DFT results

Bi1 Pd2 (#189)
functional: PET-MAD-S 1.6 (machine-learned potential)
remark: without LO-TO splitting
highest optical phonon frequency at Γ: 155 cm^-1

PtAg3 (R-3m)
functional: MACE-MPA-0 (machine-learned potential)
remark: without LO-TO splitting
highest optical phonon frequency at Γ: 154 cm^-1

In4 Mn1 Rh5 (#123)
functional: DFT (PBEsol)
remark: without LO-TO splitting
highest optical phonon frequency at Γ: 248 cm^-1

Ga5 Rh6 Sc1 (#65)
functional: PET-OMat-S (machine-learned potential)
remark: without LO-TO splitting
highest optical phonon frequency at Γ: 279 cm^-1

Cl2 Cs2 F4 Ti1 (#12)
functional: DFT (PBEsol)
remark: without LO-TO splitting
highest optical phonon frequency at Γ: 585 cm^-1

NbFe4Pt5 (P4/mmm)
functional: DFT (PBEsol)
remark: without LO-TO splitting
highest optical phonon frequency at Γ: 264 cm^-1

Ga2 Ni1 V1 (#123)
functional: DFT (PBEsol)
remark: without LO-TO splitting
highest optical phonon frequency at Γ: 277 cm^-1

Co4 Nb1 Ti5 (#123)
functional: DFT (PBEsol)
remark: without LO-TO splitting
highest optical phonon frequency at Γ: 301 cm^-1

Ag3 Au3 Mg2 (#71)
functional: DFT (PBEsol)
remark: without LO-TO splitting
highest optical phonon frequency at Γ: 258 cm^-1

Ga2 Mg4 N1 (#141)
functional: PET-OMAD-S (machine-learned potential)
remark: without LO-TO splitting
highest optical phonon frequency at Γ: 535 cm^-1

Au7In6Sb2 (P-3m1)
functional: PET-OMAD-S (machine-learned potential)
remark: without LO-TO splitting
highest optical phonon frequency at Γ: 147 cm^-1

AgCu2Al (Pmmn)
functional: EAM (force field)
remark: without LO-TO splitting
highest optical phonon frequency at Γ: 278 cm^-1